Rb2AsOF5 (I4mm), -0.5% biaxial strain in the (110) plane / r²SCAN / frequency of the lowest Γ-point optical mode (negative values denote imaginary frequencies) 63.58 cm⁻¹ / ⟨ε∞⟩ 2.048 / orientationally averaged refractive index in the long-wavelength limit 1.431
rhombohedral potassium niobate / r2SCAN+D3(BJ) / frequency of the lowest Γ-point optical mode (negative values denote imaginary frequencies) 188.4 cm⁻¹ / ⟨ε∞⟩ 4.981 / orientationally averaged refractive index in the long-wavelength limit 2.232 / optical birefringence (extraordinary minus ordinary) -0.088; vs measured: KNbO3 (Amm2): electronic permittivity = 4.5 (single crystal, at 1060 nm, square of refractive index at 1.06 um), refractive index = 2.33 (at 633 nm); KNbO3 (orthorhombic, Amm2): size of the birefringence = 0.1323 (single crystal, at 1064 nm)
cubic SrZn2In (F-43m), in the SrMg2In lattice / vdW-DF3-opt2 / frequency of the lowest Γ-point optical mode (negative values denote imaginary frequencies) 35.26 cm⁻¹
rhombohedral Y2CrN (R-3m), +3% (0001) biaxial strain / HSE / frequency of the lowest Γ-point optical mode (negative values denote imaginary frequencies) 72.46 cm⁻¹
Ge2SSe3 (Cm), -3.6% biaxial strain in the (001) plane, other dimensions held / r2SCAN+D3(BJ) / frequency of the lowest Γ-point optical mode (negative values denote imaginary frequencies) 63.11 cm⁻¹
BaMgZrSe4 (P4/nbm) / PET-OMat-S (machine-learned potential) / frequency of the lowest Γ-point optical mode (negative values denote imaginary frequencies) 34.97 cm⁻¹
tetragonal Cs2SrH4 (I4/mmm) / r²SCAN / frequency of the lowest Γ-point optical mode (negative values denote imaginary frequencies) 42.34 cm⁻¹ / ⟨ε∞⟩ 2.913 / orientationally averaged refractive index in the long-wavelength limit 1.707 / optical birefringence (extraordinary minus ordinary) 0.000
cubic YZrAl4 (F-43m) / PET-OMat-S (machine-learned potential) / frequency of the lowest Γ-point optical mode (negative values denote imaginary frequencies) 153.1 cm⁻¹
tetragonal HgZn4Te5 (I-4m2), at p = 2 GPa / r²SCAN / frequency of the lowest Γ-point optical mode (negative values denote imaginary frequencies) 21.20 cm⁻¹
XA-type Fe2CoSi / r²SCAN / frequency of the lowest Γ-point optical mode (negative values denote imaginary frequencies) 273.2 cm⁻¹
tetragonal ZrNb2Si2 (P4/mbm) / HSE / frequency of the lowest Γ-point optical mode (negative values denote imaginary frequencies) 125.8 cm⁻¹
gallium nitride (GaN), (10-10) biaxial strain, ε∥ = +3%, ε⊥ = 0 / WC / frequency of the lowest Γ-point optical mode (negative values denote imaginary frequencies) 137.3 cm⁻¹